With hybrid DFT (HSE06), we obtain for the (001) monoclinic Al2 V5 surface in C2/m, monoclinic (d_slab = 6.6 Å) (remark: doubtful: it includes the strain energy of another functional's geometry) a surface energy per unit area of 2.63 J/m^2.
Calculations on the (10-10) wurtzite LiBr surface (d_slab = 14.3 Å) with PBEsol+D3 yield a surface energy per unit area of 0.31 J/m^2.
With vdW-DF2, we obtain for the (110) tetragonal Cu1 In4 Y5 surface in P4/mmm, tetragonal (d_slab = 9.9 Å) (remark: doubtful: it includes the strain energy of another functional's geometry) a surface energy per unit area of 0.73 J/m^2.
Calculations on the (010) orthorhombic Ag3 F2 S1 surface in Immm, orthorhombic (d_slab = 9.8 Å) with r2SCAN+SOC (remark: doubtful: it includes the strain energy of another functional's geometry) yield a surface energy per unit area of 0.40 J/m^2.
Calculations on the (0001) surface of Ag3Zn3In in P63/m (4.6 Å film) with HSE12s (remark: doubtful: it includes the strain energy of another functional's geometry) yield a surface energy per unit area of 0.65 J/m^2.
Calculations on the (100) tetragonal Cu2 In1 Sc2 surface in P4/mbm, tetragonal (d_slab = 3.6 Å) with hybrid DFT (HSE06) (remark: doubtful: it includes the strain energy of another functional's geometry) yield a surface energy per unit area of 1.45 J/m^2.
With DFT (LDA), we obtain for the (010) orthorhombic C1 N2 Ti3 surface in Cmcm, orthorhombic (d_slab = 12.7 Å) (remark: doubtful: it includes the strain energy of another functional's geometry) a surface energy per unit area of 1.98 J/m^2.
With vdW-DF3-opt2, we obtain for the (100) tetragonal Ir1 Pt1 surface in P4/nmm, tetragonal (d_slab = 9.6 Å) (remark: doubtful: it includes the strain energy of another functional's geometry) a surface energy per unit area of 2.83 J/m^2.
With hybrid DFT (HSE06), we obtain for the (100) orthorhombic Cr5 V1 surface in Cmmm, orthorhombic (d_slab = 12.0 Å) (remark: doubtful: it includes the strain energy of another functional's geometry) a surface energy per unit area of 3.71 J/m^2.
With SevenNet-0 (machine-learned potential), we obtain for the (11-20) trigonal Ag5 Cu1 surface in P-3m1, trigonal (d_slab = 8.5 Å) a surface energy per unit area of 0.89 J/m^2.
With DFT (PBEsol), we obtain for the (110) tetragonal Al8 Cu1 surface in I4/mmm, tetragonal (d_slab = 11.9 Å) a surface energy per unit area of 1.10 J/m^2.
With DFT (r2SCAN), we obtain for the (11-20) trigonal C2 Ga2 Mo3 Ti1 surface in P3m1, trigonal (d_slab = 7.6 Å) a surface energy per unit area of 2.43 J/m^2.
With hybrid DFT (HSE06), we obtain for the (010) surface of RaSrCdSb2 in Cmc21 (9.4 Å film) a surface energy per unit area of 0.50 J/m^2.
Calculations on the (100) surface of Co3AlSi5 in C2/c (11.4 Å film) with DFT (LDA) (remark: doubtful: it includes the strain energy of another functional's geometry) yield a surface energy per unit area of 2.03 J/m^2.
With DFT (r2SCAN), we obtain for the (010) surface of LaCO in C2/m (5.9 Å film) (remark: doubtful: it includes the strain energy of another functional's geometry) a surface energy per unit area of 0.94 J/m^2.
With hybrid DFT (HSE06), we obtain for the (0001) rhombohedral Au2 Mg4 Pd1 surface in R-3m, rhombohedral (d_slab = 7.3 Å) (remark: doubtful: it includes the strain energy of another functional's geometry) a surface energy per unit area of 0.82 J/m^2.
With WC, we obtain for the (101) tetragonal In4 Nb1 Rh5 surface in P4/mmm, tetragonal (d_slab = 11.9 Å) (remark: doubtful: it includes the strain energy of another functional's geometry) a surface energy per unit area of 1.96 J/m^2.
With hybrid DFT (HSE06), we obtain for the (101) tetragonal In4 Mg5 Pd4 surface in I4/m, tetragonal (d_slab = 9.9 Å) (remark: doubtful: it includes the strain energy of another functional's geometry) a surface energy per unit area of 0.96 J/m^2.
With PET-OMAD-S (machine-learned potential), we obtain for the (101) tetragonal Ca1 Y2 Zn2 surface in P4/mbm, tetragonal (d_slab = 11.8 Å) a surface energy per unit area of 0.92 J/m^2.
Calculations on the (010) surface of ScBi3Se6 in P21/m (6.0 Å film) with hybrid DFT (HSE06) (remark: doubtful: it includes the strain energy of another functional's geometry) yield a surface energy per unit area of 0.45 J/m^2.
With DFT (PBEsol), we obtain for the (100) surface of BaMgO2 in P4/nmm (7.8 Å film) a surface energy per unit area of 0.89 J/m^2.
Calculations on the (100) surface of NiAg2Cu4 in I4mm (5.5 Å film) with DFT (LDA) (remark: doubtful: it includes the strain energy of another functional's geometry) yield a surface energy per unit area of 2.10 J/m^2.
Calculations on the (010) monoclinic Cu1 F4 Pb1 surface in C2/m, monoclinic (d_slab = 8.6 Å) with SevenNet-0 (machine-learned potential) yield a surface energy per unit area of 0.33 J/m^2.
With AM05, we obtain for the (001) orthorhombic Ca2 Cd1 Sb2 surface in Pnma, orthorhombic (d_slab = 8.7 Å) (remark: doubtful: it includes the strain energy of another functional's geometry) a surface energy per unit area of 0.58 J/m^2.